We ran rev-vdW-DF2 on (CH3)2NNH2 on Ru(0001) in the presence of preadsorbed Cp (1.9 × 10¹⁴ cm⁻²) (1.59 nm² cell) and found that its shortest bond from adsorbate N to surface Ru is 2.22 Å, its longest C-N bond length within the adsorbate is 1.48 Å and its N-N bond length within the adsorbate is 1.48 Å.